At the hybrid DFT (HSE06) level, MnO<sub>6</sub>SbSr<sub>2</sub> (I4/m, tetragonal) shows a volume per atom of 12.4 Å3/atom.
According to r2SCANh, Cu<sub>3</sub>Te<sub>4</sub>V (P-43m, cubic) has a volume per atom of 25.9 Å3/atom.
At the DFT (r2SCAN) level, N<sub>2</sub>Ti<sub>4</sub>Zn (R-3m, rhombohedral) shows a volume per atom of 12.7 Å3/atom.
At the DFT (r2SCAN) level, Fe<sub>5</sub>Ge (P-3m1, trigonal) shows a volume per atom of 12.0 Å3/atom.